First-principles data

| Crystal | System | Functional | Remark | Result |
|---|---|---|---|---|
| GeSe₂ in the amorphous state | reaction Ge-Se + HCl → Ge-Cl + H-Se of one molecule with one Ge-Se bond, one representative site, d(Ge–Se) = 2.36 Å, ∠Ge–Se–Ge = 102°, attacked Ge bound to 4 Se, leaving Se to 2 Ge | PBE0-D3(BJ) on r2SCAN+rVV10 geometries | barely checked against measurements; a learned potential made the glass; probably about 0.2 eV too low, to judge by coupled cluster on molecules | ETS (vs. free gas + empty glass) 1.13 eV; Ea (from the molecule's lowest state next to the bond) 0.80 eV |
| Si₄₆N₃₂C₂₆H₂₈ model of a-SiCN:H at 21 at% H | reaction Si-H + HBr → Si-Br + H2 of one molecule with one Si-H bond, at a representative 1.49 Å Si–H bond, with the attacked Si coordinated by 1 H, 1 N and 2 C, and the leaving H by 1 Si | r2SCAN+rVV10 | barely checked against measurements; the glass is a bond-switching model; this glass's gap and easiest reactions may be those of defects; probably about 0.2 eV too low, to judge by coupled cluster on molecules | ETS (vs. free gas + empty glass) 1.71 eV; Ea (from the molecule's lowest state next to the bond) 0.37 eV |
| GeSe in the amorphous state | reaction Ge-Se + HF → Ge-F + H-Se of one molecule with one Ge-Se bond, single 2.37 Å Ge-Se bond singled out for a low TS, attacked Ge center bearing 2 Se and 2 Ge, outgoing Se attached to 2 Ge with its other bond 113° from the one that breaks | PBE0-D3(BJ) on r2SCAN+rVV10 geometries | barely checked against measurements; a learned potential made the glass; other bonds change too; probably about 0.2 eV too low, to judge by coupled cluster on molecules; the highest of 2 saddles; the attacked bond doesn't fully break | ETS (vs. free gas + empty glass) 0.42 eV; Ea (from the molecule's lowest state next to the bond) 0.69 eV |
| Si₂N₂O in the amorphous state | reaction Si-N + CH3OH → Si-OCH3 + H-N of one molecule with one Si-N bond, one typical 1.75 Å Si–N bond, bonded neighbours: 1 O and 3 N for the target Si, 3 Si for the outgoing N, whose back-bonds lie at 87° and 134° to the bond | r2SCAN on r2SCAN+rVV10 geometries | barely checked against measurements; a learned potential made the glass; other bonds change too; probably about 0.2 eV too low, to judge by coupled cluster on molecules; the attacked bond doesn't fully break | ETS (vs. free gas + empty glass) 3.34 eV |
| organosilicate glass (SiCOH) with one methyl group to three Si (modelled as Si30C10O55H30) | reaction Si-O + CH3OH → Si-OCH3 + H-O of one molecule with one Si-O bond, at one 1.64 Å bond picked as typical, with the attacked Si bonded to 3 O and 1 C, and the leaving O to 2 Si at an angle of 132° to the bond | PBE0-D3(BJ) on r2SCAN+rVV10 geometries | barely checked against measurements; the glass is a bond-switching model; probably about 0.2 eV too low, to judge by coupled cluster on molecules | ETS (vs. free gas + empty glass) 1.28 eV; Ea (from the molecule's lowest state next to the bond) 1.71 eV |
| hydrogenated amorphous silicon carbide (SiC:H) with 42% H (modelled as Si40C44H60) | reaction Si-Si + H2S → Si-SH + H-Si of one molecule with one Si-Si bond, at one 2.4 Å bond picked for a low transition state, with the attacked Si bonded to 3 C and 1 Si, and the leaving Si to 3 C and 1 Si at angles of 96°, 101° and 118° to the bond | PBE0-D3(BJ) on r2SCAN+rVV10 geometries | barely checked against measurements; the glass is a bond-switching model; other bonds change too; probably about 0.2 eV too low, to judge by coupled cluster on molecules | ETS (vs. free gas + empty glass) 0.91 eV; Ea (from the molecule's lowest state next to the bond) 1.27 eV |
| Ge(100)-(2×1), with one H on each dimer atom | etch step (*Ge)2(*GeH)Ge(NH2) + HCl(g) → (*Ge)2GeCl(NH2) + *GeH2 (HCl breaking the Ge-Ge dimer bond), 1.28 nm² cell | HSE06-D3(BJ)//r2SCAN+rVV10 with a ωB97M-V cluster correction | r2SCAN+rVV10 missed its lab check on barriers; a higher saddle may lie on the way | transition-state energy minus the sum of the isolated reactant energies 1.08 eV; backward activation energy Ea,b 1.86 eV |
| As₂Se₃ in the amorphous state | reaction Se-Se + HF → Se-F + H-Se of one molecule with one Se-Se bond, bond length 2.37 Å at one typical site, Se under attack bonded to 1 Se and 1 As, leaving Se to 1 Se and 1 As, inclined 90° to the bond | PBE0-D3(BJ) on r2SCAN+rVV10 geometries | barely checked against measurements; a learned potential made the glass; other bonds change too; probably about 0.2 eV too low, to judge by coupled cluster on molecules | ETS (vs. free gas + empty glass) 1.95 eV; Ea (from the molecule's lowest state next to the bond) 2.20 eV |
| ZrO₂ in the amorphous state | reaction Zr-O + H2S → Zr-SH + H-O of one molecule with one Zr-O bond, single 2.01 Å bond picked for low TS energy, attacked Zr 6-fold coordinated by O, leaving O 3-fold coordinated by Zr with its other bonds at 99° and 151° to this one | r2SCAN on r2SCAN+rVV10 geometries | barely checked against measurements; a learned potential made the glass; other bonds change too; probably about 0.2 eV too low, to judge by coupled cluster on molecules; the search is unsure in glasses with a metal; the highest of 2 saddles; the attacked bond doesn't fully break; a higher saddle may lie on the way | ETS (vs. free gas + empty glass) 1.62 eV |
| amorphous CaMgSi2O6 | reaction Si-O + HF → Si-F + H-O of one molecule with one Si-O bond, at one 1.62 Å bond picked for a low transition state, with the attacked Si bonded to 4 O, and the leaving O to 1 Si and 2 Mg at angles of 110° and 120° to the bond | rev-vdW-DF2 on r2SCAN+rVV10 geometries | barely checked against measurements; a learned potential made the glass; other bonds change too; probably about 0.2 eV too low, to judge by coupled cluster on molecules; the search is unsure in glasses with a metal; the highest of 2 saddles; the attacked bond doesn't fully break | ETS (vs. free gas + empty glass) -0.32 eV |